CdZn2SeTe2 (space group C222), Cl substituting for Se, 1 in 4 | vdW-DF-cx | calculated widest gap in the density of states around EF 0.226 eV | calculated energy of the lowest unoccupied state relative to the highest occupied state 0.000 eV
SrAs (space group P-6m2), neutral He interstitial, 32-atom cell | hybrid DFT (HSE06) | calculated widest gap in the density of states around EF 0.623 eV | calculated energy of the lowest unoccupied state relative to the highest occupied state 0.623 eV
As2BaO8Zr (space group P-3), substitutional tin on the arsenic site (SnAs), 1/6 substitution | r²SCAN+D3(BJ) | calculated widest gap in the density of states around EF 2.831 eV | calculated energy of the lowest unoccupied state relative to the highest occupied state 1.562 eV
Pb4Sn2S3Se3 (space group Cm), Tl substituting for Pb (site 1 of 4), 12.5% Tl | DFT (r2SCAN) | calculated widest gap in the density of states around EF 0.443 eV | calculated energy of the lowest unoccupied state relative to the highest occupied state 0.000 eV
Al2As3Ga2Sb (space group P3m1) | hybrid DFT (HSE06) | calculated widest gap in the density of states around EF 0.675 eV | calculated energy of the lowest unoccupied state relative to the highest occupied state 0.675 eV
MoO10TiV2 (space group P4), neutral oxygen monovacancy (v_{O}) (next to 1 Mo), periodic cell with 28 atoms | hybrid DFT (HSE06) (remark: doubtful) | calculated widest gap in the density of states around EF 1.307 eV
Ca4IrO6 (space group R-3c), substitutional indium on the calcium site (InCa) (8-fold site), 1/16 substitution | hybrid DFT (HSE06) | calculated widest gap in the density of states around EF 1.639 eV | calculated energy of the lowest unoccupied state relative to the highest occupied state 0.248 eV | total spin moment per cell 3 Bohr magnetons | max. atomic spin moment ms 0.560 Bohr magnetons
zincblende aluminium phosphide, substitutional antimony on the phosphorus site (SbP), 1/27 substitution | PBE0-1/3 | calculated widest gap in the density of states around EF 3.380 eV | calculated energy of the lowest unoccupied state relative to the highest occupied state 3.380 eV; vs measured: undoped AlP (zincblende, F-43m): band gap 2.42 eV (300 K, indirect)